{"formula": "gas-phase reaction SiBr4 + HI → SiBr3I + HBr", "xc": "ωB97X-D3(BJ)", "length of the first reactant's silicon–bromine bond undergoing reaction [angstrom]": 2.18, "Mayer's bond order for the reacting silicon-bromine bond in the first-listed reactant": 1.26, "Hirshfeld charge q_Si in reactant 1 [e]": 0.25, "internuclear distance of the reacting H–I bond in the second reactant [angstrom]": 1.61, "H–I Mayer bond order in the second reactant (reacting bond)": 0.99}
{"formula": "reaction TaH2(Cp)* → TaH(Cp)* + H* on N-terminated ε-TaN(10-11)", "xc": "r2SCAN+rVV10//rev-vdW-DF2", "remark": "the same calculation in rev-vdW-DF2 missed its lab check; the barrier may be too low, as DFT didn't follow the whole path", "reaction barrier measured from the adsorbed reactant [eV]": 0.72}
{"formula": "amorphous 2:2:1 indium-gallium-zinc oxide", "case": "O atom (bonded to 1 In, 2 Ga and 1 Zn; 3.52 Å from the defect) at interstitial H (charge +1; as a hydroxyl; nearest metals Ga at 2.4 Å, Zn at 2.6 Å, In at 2.7 Å, Ga at 2.8 Å and In at 2.9 Å)", "xc": "LAK on r2SCAN geometries", "remark": "such values missed their lab check; a learned potential made the glass", "¹⁷O quadrupole coupling constant (C_Q) [MHz]": -2.36}
{"formula": "diamond cubic Si", "sg": "#227", "case": "substitutional Y (Y_Si), charge 0, spin 1/2, about C1 symmetry, nucleus: Y with 6 Si at 2.70 to 3.31 Å, part of the defect, 2.8 Å from the atom with the most spin", "xc": "DFT-HSE06", "remark": "sensitive to the k-mesh; the isotropic part lacks core polarization", "A_iso(⁸⁹Y) [MHz]": -0.53, "A_dip(⁸⁹Y) (A∥ = A_iso + 2A_dip) [MHz]": -6.40}
{"formula": "SiO2/Al0.25Ga0.75N system (polar Al0.25Ga0.75N orientations)", "case": "model's only N atom bonded to two Ga, one Al and one H in the Al0.25Ga0.75N in a stack", "xc": "PBEsol on HSE06 geometries", "remark": "atoms' shifts narrowly missed their lab check; one small model of the interface", "initial-state N 1s binding-energy shift (relative to the mean line inside the Al0.25Ga0.75N) [eV]": 0.15}
{"formula": "T-phase (P42/nmc) ZrO2 (101) film with 5 layers of metal ions and vacuum on both sides", "case": "indexed on a 3.6 × 3.6 × 5.2 Å cell, bare", "xc": "PBEsol on r2SCAN+rVV10 geometries", "remark": "not checked against measurements", "surface formation energy (mean of both faces) [J/m2]": 1.2, "total energy relative to the bulk m-phase (P21/c) [meV per cation]": 416.7, "ΔE_bulk of the parent phase relative to the m-phase (P21/c) [meV per cation]": 78.7, "absolute value of the vacuum-level discontinuity across the film [eV]": 0.00}
{"formula": "SiO2/GaN system (polar GaN orientations)", "case": "Ga atom (bonded to 3 N at 1.97 to 2.10 Å and 1 Ga at 2.67 Å; 1.8 Å from the defect's centre; 5.8 Å into the GaN from the interface at the Ga face (0001) of GaN) at an N vacancy (charge -1; 5.9 Å into the GaN from the interface at the N face (000-1) of GaN) in a stack", "xc": "r2SCAN ΔSCF on HSE06 geometries", "remark": "atoms' shifts narrowly missed their lab check; one small model of the interface", "Ga 2p core-level shift (CLS) from the mean binding energy inside the GaN in the absence of the defect [eV]": -0.78}
{"formula": "aqueous Si-Br bond hydrolysis in the halogen-etched Si model cluster SiH(SiH3)2-Br", "case": "3 further explicit waters, in pure water, associative path", "xc": "LC-ωPBE-D3(BJ)/SMD//B3LYP-D4", "remark": "this method missed its lab check; rough, as its top isn't a saddle", "free energy of activation ΔG_act (25 °C, max. rise from reactants or any prior minimum) [kJ/mol]": 22.3, "per-bond log10 TST rate (rate in s⁻¹) in water alone at T = 25 °C": 8.9}